Computed values

rhombohedral KLiAuAs (R3m) by DFT-LDA (remark: doubtful: it includes the strain energy of another functional's geometry) => E_form -0.48 eV atom⁻¹
orthorhombic Fe3Co (Immm), (010) in-plane biaxial strain of +4.5%, no out-of-plane cell relaxation by r²SCAN => magnetic moment per atom 2.56 μ_B/atom; vs experiment: unstrained Fe3Co (phase not stated): saturation moment per atom 2.5 μB (approximate peak value of Fe-Co alloys near this composition)
monoclinic LaLi2BiS4 (P2/m) by r²SCAN => crystallographic density Dx 4.573 g cm⁻³, mean nearest-neighbour distance 2.779 angstrom, lattice parameter a 6.677 angstrom, unit cell dimension b 4.058 angstrom, c 7.011 angstrom, interaxial angle β in the conventional cell 110.5 °
monoclinic Ti4Mo3 (Cm), at a pressure of 10 GPa by r²SCAN => mean density of states in a window of roughly ±0.2 eV centred on EF 1.048 states/eV per atom
orthorhombic FeAu2In (Pmmm), -1.5% uniaxial strain parallel to [100] by GGA-PBEsol => longest Au–X distance (X = first-shell neighbor) 2.899 angstrom, mean lateral strain ε_lat 0.624 %
trigonal MgSnF6 (P-31c) by SevenNet-0 (machine-learned potential) => softest optical mode frequency at q = 0 (negative if unstable) 81.64 cm⁻¹
AlB2-type HfB2, +3% strain along the [0001] axis, no transverse cell relaxation by GGA-PBEsol (remark: without LO-TO splitting) => maximum zone-center phonon frequency (no LO-TO splitting) 822 cm⁻¹
monoclinic ordered RbAlSe1.5S0.5 (Pm) by HSE => calculated minimum vertical band gap 3.943 eV, median ħω of optical transitions 7.442 eV